Q: What does r2SCAN+rVV10 give for NaCl (100)/ZnCN2 (100), lattice match 2?
A: The work per unit area to separate the interface into two free surfaces is 0.368 J/m2, the shortest interatomic distance across the interface is 2.30 Å and the dipole potential step across the interface is -0.131 eV.

Q: What does hybrid DFT (HSE06) give for Zn3Mn2O5 in Cmc21?
A: The calculated band-gap energy is 1.78 eV.

Task: estimate the r2SCAN+rVV10 result for Cu (110)/ZnSnF6 (01-12), lattice match 2.
Answer: shortest interatomic distance across the interface 2.00 Å and dipole potential step across the interface -1.25 eV

Task: estimate the r2SCAN+rVV10 result for CdBr2 (0001) [4H polytype]/La2O2S (0001).
Answer: work per unit area to separate the interface into two free surfaces 0.330 J/m2, shortest interatomic distance across the interface 3.43 Å and dipole potential step across the interface -0.217 eV

Q: What does DFT (r2SCAN) give for Na2TiMn2As2O2 in I4/mmm?
A: The volume per atom is 14.9 A^3/atom.

Q: What does r2SCAN+rVV10 with HSE06 band edges give for the Rb2S (110)/Rb2S3 (100) heterointerface?
A: The valence-band edge of Rb2S above that of Rb2S3 is 0.300 eV and the conduction-band edge of Rb2S above that of Rb2S3 is 0.865 eV.

Task: estimate the r2SCAN+rVV10 result for NiTe2 (0001)/Hf5Si3 (0001).
Answer: work per unit area to separate the interface into two free surfaces 2.48 J/m2, shortest interatomic distance across the interface 2.82 Å and contact potential difference V_CPD 1.58 eV

Task: estimate the r2SCAN+rVV10 with HSE06 band edges result for the SrTiO3 (100)/rhombohedral BaTiO3 (11-20) heterointerface, lattice match 2.
Answer: valence-band edge of SrTiO3 above that of BaTiO3 0.110 eV and conduction-band edge of SrTiO3 above that of BaTiO3 -0.221 eV
In the lab, the interface of SrTiO3 with BaTiO3 shows a valence band offset of 0 eV (in size).

Task: estimate the r2SCAN+rVV10 result for Cd3Te2Se in Cc.
Answer: calculated band-gap energy 1.03 eV

Q: What does r2SCAN+rVV10 with HSE06 band edges give for the InTaO4 (010)/MgNb2O6 (010) heterointerface?
A: The valence-band edge of InTaO4 above that of MgNb2O6 is 0.0154 eV and the conduction-band edge of InTaO4 above that of MgNb2O6 is 0.192 eV.

Q: What does r2SCAN with HSE06 band edges give for a RhSi contact on In2AsP (001) (remark: this method failed a lab check: a barrier's change between two contacts on one III–V crystal; this method failed a lab check: a barrier's change between two nitrides or other such compounds on Si or Ge)?
A: The n-type barrier height is -0.00827 eV and the p-type barrier height is 0.759 eV.

Task: estimate the r2SCAN with HSE06 band edges result for AuGa2 on Cd2SeTe(001) (remark: this method failed a lab check: a barrier's change between two contacts on one III–V crystal; this method failed a lab check: a barrier's change between two nitrides or other such compounds on Si or Ge).
Answer: n-type barrier height 0.0724 eV and p-type barrier height 1.02 eV

Task: estimate the G0W0 with spin-orbit coupling result for Pb3Cd4Te5F4 in P-4m2.
Answer: calculated band-gap energy 1.85 eV

Task: estimate the r2SCAN+rVV10 result for ZrW2 (100)/hexagonal GaN (11-20) (remark: this method failed a lab check: work of separation).
Answer: work per unit area to separate the interface into two free surfaces 3.53 J/m2

Task: estimate the r2SCAN+rVV10 result for a V (110)/Sc2O3 (110) stack (remark: this method failed a lab check: a work of adhesion's change between two substrates).
Answer: reversible work per unit area to separate the interface into two free surfaces 2.00 J/m2, work of adhesion (capped at twice the metal surface energy) 2.00 J/m2 and Young contact angle θ_Y 108 °

Task: estimate the r2SCAN+rVV10 result for LiBr (110)/InSe (0001) [P63/mmc].
Answer: work per unit area to separate the interface into two free surfaces 0.166 J/m2, shortest interatomic distance across the interface 3.54 Å and dipole potential step across the interface 0.154 eV

Task: estimate the r2SCAN+rVV10 result for Au (111)/CdCl2 (0001) (remark: this method failed a lab check: work of separation).
Answer: work per unit area to separate the interface into two free surfaces 0.344 J/m2

Q: What does r2SCAN+rVV10 give for InSe monolayer supported on Au (111)?
A: The rigid work of separation is 0.536 J/m2, the interlayer distance is 2.80 Å, the contact work function is 5.20 eV and the vacuum level with the sheet relative to that without it is -0.658 eV.

Task: estimate the HSE06+SOC result for the InGaAs (81.25% In)/InAlAs (25% In) heterojunction, (001) orientation, at the in-plane lattice constant of In0.375Al0.625As.
Answer: conduction-band edge of In0.25Al0.75As above that of In0.8125Ga0.1875As 0.919 eV, valence-band edge of In0.8125Ga0.1875As above that of In0.25Al0.75As 0.499 eV, calculated band gap E_g of In0.8125Ga0.1875As 0.433 eV and calculated band gap E_g of In0.25Al0.75As 1.85 eV

Q: What does r2SCAN+rVV10 give for Au (110)/VB2 (10-11)?
A: The work per unit area to separate the interface into two free surfaces is 2.58 J/m2, the shortest interatomic distance across the interface is 2.20 Å and the contact potential difference V_CPD is 0.270 eV.

Q: What does DFT (r2SCAN) give for RbBeNbO4 in P31c?
A: The volume per atom is 16.3 A^3/atom.

Q: What does DFT (r2SCAN) give for an IrSr/a-ZrO2 stack (remark: a learned potential made the glass; this method failed a lab check: effective work function on HfO₂)?
A: The effective work function is 3.60 eV.

Q: What does r2SCAN+rVV10 give for Fm-3m NaF(100) on P-4m2 AlGaAs2(112) [zincblende (110)]?
A: The work per unit area to separate the interface into two free surfaces is 0.445 J/m2, the shortest interatomic distance across the interface is 1.78 Å and the dipole potential step across the interface is -2.20 eV.

Q: What does r2SCAN+rVV10 with HSE06 band edges give for a K (100)/LiCl (100) Schottky contact (remark: this method failed a lab check: a barrier's change between two metals on one substrate)?
A: The n-type barrier height is 1.74 eV and the p-type barrier height is 6.16 eV.

Task: estimate the DFT (r2SCAN) result for V3B in Cmcm (partner: MgO(001), face: (0 1 0)).
Answer: W_ad on MgO(001) (r2SCAN) 2.31 J/m2, wetting ratio on MgO(001) (r2SCAN) 0.42 and interface energy with MgO(001) (r2SCAN) 1.55 J/m2

Q: What does DFT (r2SCAN) give for the (103) face of Th2Zr2Ir in I4/mmm?
A: The surface energy is 1.07 J/m2.

Task: estimate the r2SCAN+rVV10 result for Pt (111)/TiSe (10-10).
Answer: work per unit area to separate the interface into two free surfaces 3.42 J/m2, shortest interatomic distance across the interface 2.40 Å and contact potential difference V_CPD 1.86 eV

Task: estimate the DFT (r2SCAN) result for Er2Ta3Ir15 in P4/mmm.
Answer: formation energy from the elements -0.69 eV per atom

Q: What does r2SCAN+rVV10 with HSE06 band edges give for WSe2 monolayer supported on IrTe2 (remark: this method failed a lab check: a barrier's change between two contacts, against spectra)?
A: The n-type barrier height is 1.21 eV and the p-type barrier height is 0.537 eV.

Q: What does r2SCAN+rVV10 give for GaP (110)/Si2N2O (110)?
A: The work per unit area to separate the interface into two free surfaces is 0.937 J/m2, the shortest interatomic distance across the interface is 1.76 Å and the dipole potential step across the interface is -0.184 eV.

Task: estimate the r2SCAN+rVV10 with HSE06 band edges result for a vertical In2Se3-oct/GeS heterostructure of monolayers (remark: unreliable, as it has next to no gap; this method failed a lab check: barrier for holes).
Answer: valence-band edge of GeS above that of In2Se3-oct 1.14 eV

Task: estimate the r2SCAN+rVV10 result for P6/mmm YSi2(10-10) on Fm-3m PaAs(100).
Answer: work per unit area to separate the interface into two free surfaces 1.59 J/m2, shortest interatomic distance across the interface 2.74 Å and contact potential difference V_CPD 1.29 eV